{"formula": "AlSb", "case": "substitutional Re impurity at the Al site (Re_Al)", "xc": "r²SCAN+rVV10 with HSE06 band edges", "remark": "a charge may not be stable", "highest stable charge [e]": 2}
{"formula": "BiSbTe3", "sg": "P2/m", "case": "substitutional I impurity at the Te site (I_Te), an ordered alloy, on the 2n site with 1 Sb + 2 Bi neighbours at a mean 3.04 Å", "xc": "r²SCAN+rVV10 with HSE06 band edges", "remark": "a further charge may be stable; this method missed its lab check", "highest stable charge [e]": 1, "lowest stable charge [e]": 0.00}